DFT results

At the r²SCAN level, the (11-20) ZrRu3Al2 surface (P-3m1, No. 164) (remark: on (11−20), next to Al, Ru and Zr) shows an energy of N2's fragments side by side in r2SCAN of -1.43 eV.